Computed values

crystal & space group & case & method & remark & surface energy [J/m²] \\
\hline
GaVO$_{2}$ & No. 166 & (11$\bar{2}$0)-oriented surface, 8.3 Å slab & rMS-RPBEl & doubtful: it includes the strain energy of another functional's geometry & 0.7 \\
Pd$_{3}$Rb$_{2}$S$_{4}$ & No. 70 & (010)-oriented surface, 5.4 Å slab & r²SCAN+rVV10 & doubtful: it includes the strain energy of another functional's geometry & 0.9 \\
ScRhAs & P-62m & (10-10) surface, 22.7 Å film & r2SCAN & - & 1.7 \\
CdPb$_{2}$SeTe$_{2}$ & No. 156 & (11$\bar{2}$0)-oriented surface, 6.6 Å slab & HSE06 & - & 0.3 \\